Simulation summary

Within GGA-PBEsol, the point defect V_Pd[0] (next to 2 Fe, 8 Pd and 2 Ti) in Pd₁₂FeTi₃ [P-6m2] (48-atom cell) (remark: doubtful: the average over energy may be far from the value at the Fermi level itself, and can even change the other way) is found to have a density of states N(E) averaged over approximately EF ± 0.4 eV of 0.545 states/eV per atom and a spin polarization P close to the Fermi level of -20.36 %.
AgLi₃K₄Se₄ [I-42m] was studied in vdW-DF, where its electron effective mass m* equals 0.25 m_e.
Within WC, the point defect Cd_Mg (site 1 of 3) in ZnMg₂O₃ [Cmmm] (1 in 16) is found to have a calculated maximum gap around the Fermi energy of 2.115 eV and a calculated highest occupied to lowest unoccupied eigenvalue gap of 2.115 eV.
Pt₄MnLa₂Si₃ [P-4m2] was studied in PBEsol+DMFT (remark: not the ground state), where its maximum long-time d-shell magnetic moment in the paramagnetic phase equals 3.680 Bohr magnetons and its largest instantaneous d-shell magnetic moment equals 3.812 Bohr magnetons.
InPt₂Np₂ [P4/mbm] was studied in GGA-PBEsol, where its ΔEf equals -0.26 eV atom⁻¹.
Within SevenNet-l3i5 (machine-learned potential), RhTeS2 [R-3m] is found to have a ΔEf of -0.34 eV atom⁻¹.
IrPdSi2 [P21/m] was studied in DFT-LDA (remark: doubtful: it includes the strain energy of another functional's geometry), where its ΔEf equals -0.70 eV atom⁻¹.
Within r2SCAN meta-GGA, ZnCuIr₂ [P4mm] is found to have a lattice parameter a of 2.727 angstrom and a lattice parameter c of 7.258 angstrom.
Within GAM, a neutral Pd-on-Ni antisite in MgScPdNi [F-43m] (32-atom cell) is found to have a density of states N(E) averaged over approximately EF ± 0.4 eV of 0.673 states/eV per atom.
Within vdW-DF-cx, the (010) surface of AgCu6 [Immm] (5.2 Å film) is found to have a density of states N(E) averaged over approximately EF ± 0.2 eV of 0.337 states/eV per atom.
Au2SiO3 [Cc] was studied in M05, where its threshold energy for strong absorption (10 per micrometer) equals 4.694 eV, its reflectance (589 nm) equals 12.96 %, its refractive index n (λ = 589 nm) equals 2.125, its extinction coefficient k at 589 nm equals 0.000, its refractive index n (λ = 193 nm) equals 2.364 and its extinction coefficient k at 193 nm equals 1.128.
Within BEEF-vdW, the point defect V_Cd[0] (site 2 of 2) in SnCd₂GeAs₄ [I-4] (32-atom cell, from the pure elements) (remark: doubtful) is found to have an E_f of 1.90 eV.
Within mBEEF, the point defect Bi_Se (3-fold site) in a sheet of SbSe₂ (1 in 48) (remark: doubtful) is found to have an E_vac − E_CBM of 5.08 eV.
Hf₂ScN₃(10-10) surface [P-3m1] (11.0 Å film) was studied in r2SCAN meta-GGA, where its surface energy per unit area equals 3.08 J/m^2.
Ga₄NP₃ [Cm] was studied in DFT-LDA, where its calculated maximum gap around the Fermi energy equals 0.484 eV and its calculated highest occupied to lowest unoccupied eigenvalue gap equals 0.484 eV.
Within HISS, the point defect V_Pb[0] in a sheet of ZnPbTe₂ (36-atom cell) is found to have a calculated maximum gap around the Fermi energy of 1.180 eV, a net μ_spin per cell of 2 Bohr magnetons and a maximum local spin moment of 0.466 Bohr magnetons.
Within r2SCAN+D3(BJ), the point defect P_S in PtTiSTe₃ [P3m1] (1 in 4) is found to have a density of states N(E) averaged over approximately EF ± 0.4 eV of 0.368 states/eV per atom, a net μ_spin per cell of 0.000 Bohr magnetons and a maximum local spin moment of 0.000 Bohr magnetons.
The point defect V_As[0] in Al₃GaN₃As [P3m1] (32-atom cell, from the pure elements) was studied in GGA-PBEsol, where its E_f equals -0.93 eV.
The point defect V_S[0] (site 4 of 4) in SnGe₄S₄Se [Cm] (30-atom cell) was studied in OFR2, where its calculated maximum gap around the Fermi energy equals 0.291 eV and its calculated highest occupied to lowest unoccupied eigenvalue gap equals 0.291 eV.
In2SSeTe [Cm] was studied in DFT-LDA (remark: doubtful: it includes the strain energy of another functional's geometry), where its ΔEf equals -0.37 eV atom⁻¹.
The point defect Bi_Mg[0] in Bi₃Mg₄ [I-43d] (28-atom cell) was studied in DFT-LDA, where its density of states N(E) averaged over approximately EF ± 0.4 eV equals 0.463 states/eV per atom.
Cu₂ScYO₄(11-20) surface [P-3m1] (5.0 Å film) was studied in HSE06 hybrid DFT, where its average nearest-neighbor distance equals 1.889 angstrom, its distance between the top and bottom atomic planes of the slab equals 3.332 angstrom and its smallest interatomic separation equals 1.813 angstrom.
Within r2SCAN meta-GGA, the (100) surface of Cs2MoOBr5 [I4mm] (15.0 Å film) is found to have a maximum local spin moment of 0.475 Bohr magnetons.
Within GGA-PBEsol, CuCoRhIr(11-20) surface [P3m1] (7.9 Å film) is found to have a calculated bandgap of 0.00 eV.
A (100) film of ScPd7Ge2 (about 8 Å thick (on the ordered crystal's own axes), with Pt for the outermost Pd) was studied in BEEF-vdW, where its density of states N(E) averaged over approximately EF ± 0.2 eV equals 0.377 states/eV per atom.
The point defect Sc_Sb[0] (site 1 of 2) in Sc₄Sb₂PS [P2/m] (32-atom cell) was studied in r2SCAN+SOC, where its density of states N(E) averaged over approximately EF ± 0.4 eV equals 0.530 states/eV per atom.
Within HSE06 hybrid DFT, the point defect Cl_Se (site 1 of 2) in HgCd₂SeTe₂ [P3m1] (1 in 6) (remark: doubtful: it includes the strain energy of another functional's geometry) is found to have a substitution energy E_sub of 0.62 eV.
Within r2SCAN meta-GGA, the (101) surface of Nb5Mo4 [I4/mmm] (12.1 Å film) is found to have a surface energy per unit area of 2.97 J/m^2.
Within HSE06 hybrid DFT, Hg₂MgSSe₂(010) surface [Cmc2₁] (3.6 Å film) is found to have an IP of 6.08 eV.
Within GGA-PBEsol, the point defect Ti_Y in InPdPtY [P6₃mc] (1 in 8) is found to have a substitution energy E_sub of 1.67 eV.
RhYMg [Pnma] was studied in r2SCAN+SOC, where its calculated bandgap equals 0.00 eV.
Ga₂AlFe₉ [P-3m1] was studied in WC, where its density of states N(E) averaged over approximately EF ± 0.4 eV equals 0.701 states/eV per atom, its spin polarization P close to the Fermi level equals -20.13 % and its maximum local spin moment equals 2.311 Bohr magnetons.